We ran MACE-MPA-0 (machine-learned potential) on PdCuSn2 (space group P-3m1, No. 164) (remark: without LO-TO splitting) and found that its highest-frequency Γ mode without LO–TO splitting is 198 cm-1.
We ran PET-OMat-S (machine-learned potential) on In2SnBr2I2 (space group C2/m, No. 12) (remark: without LO-TO splitting) and found that its highest-frequency Γ mode without LO–TO splitting is 112 cm-1.
When YTiF6 (space group Fm-3m, No. 225) is calculated with SevenNet-0 (machine-learned potential) (remark: without LO-TO splitting), the highest-frequency Γ mode without LO–TO splitting is 567 cm-1.
We ran r2SCAN on Ni5In (space group Cmmm, No. 65) (remark: doubtful; without LO-TO splitting) and found that its highest-frequency Γ mode without LO–TO splitting is 260 cm-1.
We ran PBEsol on NbPtGe (space group P-6m2, No. 187) (remark: without LO-TO splitting) and found that its highest-frequency Γ mode without LO–TO splitting is 246 cm-1.
When Ir4CuGa3 (space group I4/mmm) is calculated with PET-OMat-S (machine-learned potential) (remark: without LO-TO splitting), the highest-frequency Γ mode without LO–TO splitting is 241 cm-1.
We ran PBEsol on Pb4CdS5 (space group Immm, No. 71) (remark: without LO-TO splitting) and found that its highest-frequency Γ mode without LO–TO splitting is 248 cm-1.
We ran PET-MAD-S 1.6 (machine-learned potential) on InGaSb2 (space group Pmc21) (remark: without LO-TO splitting) and found that its highest-frequency Γ mode without LO–TO splitting is 207 cm-1.
When Rb2Cu2ZrS4 (space group C2/m) is calculated with PBEsol (remark: without LO-TO splitting), the highest-frequency Γ mode without LO–TO splitting is 323 cm-1.
When La2Co2Ge2N (space group C2/m, No. 12) is calculated with PBEsol (remark: without LO-TO splitting), the highest-frequency Γ mode without LO–TO splitting is 737 cm-1.
We ran PBEsol on ordered Ta0.5Nb0.5N (space group Imm2, No. 44) (remark: without LO-TO splitting) and found that its highest-frequency Γ mode without LO–TO splitting is 595 cm-1.
When Ag7Cu3 (space group Amm2) is calculated with PET-OMAD-S (machine-learned potential) (remark: without LO-TO splitting), the highest-frequency Γ mode without LO–TO splitting is 209 cm-1.
When Y3Pd3Ag2 (space group P63/mcm, No. 193) is calculated with PBEsol (remark: without LO-TO splitting), the highest-frequency Γ mode without LO–TO splitting is 182 cm-1.
We ran PBEsol on BaScAs (space group P4/nmm, No. 129) (remark: without LO-TO splitting) and found that its highest-frequency Γ mode without LO–TO splitting is 278 cm-1.
When Nb2Co3Zn2 (space group R-3m) is calculated with MACE-MPA-0 (machine-learned potential) (remark: without LO-TO splitting), the highest-frequency Γ mode without LO–TO splitting is 244 cm-1.
We ran PBEsol on AuAgIn (space group I4mm) (remark: without LO-TO splitting) and found that its highest-frequency Γ mode without LO–TO splitting is 147 cm-1.